First-principles data

CaSn₂Te₃ (space group P3̄m1)
functional: PET-MAD-S 1.6 (machine-learned potential)
lowest q = 0 optical phonon frequency ν_opt (minus sign if imaginary): 43.19 cm⁻¹